Simulation summary

When the (11-20) surface of CsKBr2 (R-3m) (5.0 Å film) is calculated with PW91, the electron affinity χ is 1.7 eV.

When GaP(110) (t_film = 9.7 Å) is calculated with PBE0@PBE, the electron affinity χ is 3.8 eV. Experimentally, it has an electron affinity of 3.45 eV (single crystal, (110) face, cleaved surface, approximate preliminary value, photoemission).

When GaInAsSb(11-20) (P3m1) (t_film = 8.6 Å) is calculated with AM05, the electron affinity χ is 3.6 eV.

When antifluorite K2Se(111) (t_film = 4.3 Å) is calculated with HSE06@PBE, the electron affinity χ is 1.2 eV.

We ran PBEsol on vacancy-ordered double perovskite SnRb2Br6(111) (Fm-3m) (t_film = 6.1 Å) and found that its electron affinity χ is 4.7 eV.

We ran PBE+D3(BJ) on a two-dimensional structure of BiSb3Te6 (Cm) (N = 2 layers) and found that its electron affinity χ is 4.2 eV.

When AlIn4N2Sb3(11-20) (R3m) (t_film = 6.2 Å) is calculated with PBE, the electron affinity χ is 4.5 eV.

We ran PBE on the (010) surface of CaTi2O5 (Pmmn) (5.9 Å film) and found that its electron affinity χ is 3.4 eV.

We ran r2SCAN+D3(BJ) on a two-dimensional structure of InBi2SbTe6 (Pm) (N = 2 layers) (remark: doubtful) and found that its electron affinity χ is 5.0 eV.

We ran rev-vdW-DF2 on a two-dimensional structure of W2S3Se (P2/m) (N = 2 layers) and found that its electron affinity χ is 3.9 eV.

When a sheet of Ga2SeTe is calculated with PBEsol (remark: doubtful), the electron affinity χ is 4.2 eV.

When Ga2Ge2O7(001) (C2/c) (t_film = 13.9 Å) is calculated with PW91, the electron affinity χ is 4.7 eV.

We ran PBE on SnCdO3(001) (Pnma) (t_film = 8.3 Å) and found that its electron affinity χ is 5.9 eV.

We ran PBEsol on VHfO4(001) (P21) (t_film = 9.9 Å) and found that its electron affinity χ is 2.7 eV.

We ran BLYP on a two-dimensional structure of SnSe2 and found that its electron affinity χ is 5.3 eV.

We ran PBE on alpha-AlLiO2(11-20) (R-3m) (t_film = 5.6 Å) and found that its electron affinity χ is 2.5 eV.

We ran PBE+D3(BJ) on a sheet of CdCl2 (R-3m) (3 layers) and found that its electron affinity χ is 4.3 eV.

When the (111) surface of Cu2O (Pn-3m) (5.0 Å film) is calculated with PBE, the electron affinity χ is 4.4 eV. In experiments on Cu2O (cuprite, Pn-3m), the electron affinity is 3.3 eV (approximate).

When a two-dimensional structure of Sb2Te2S is calculated with LDA, the electron affinity χ is 4.6 eV.

When α-Al2O3(0001) (R-3c) (t_film = 4.4 Å) is calculated with PBE0@PBE, the electron affinity χ is 1.5 eV. Measurements on Al2O3 (phase not stated) find an electron affinity of 1.92 eV.

We ran r²SCAN on the (110) surface of CaH2 (Fm-3m) (5.7 Å film) and found that its electron affinity χ is 1.5 eV.

When ZnMg3Se4(11-20) (R-3m) (t_film = 7.6 Å) is calculated with PBE+D3(BJ), the electron affinity χ is 3.6 eV.

We ran HSE06@PBE on the (11-20) surface of CdZnSeTe (R3m) (8.6 Å film) and found that its electron affinity χ is 3.7 eV.

When BiAl4As2Sb(11-20) (R3m) (t_film = 8.5 Å) is calculated with PBE+D3, the electron affinity χ is 3.9 eV.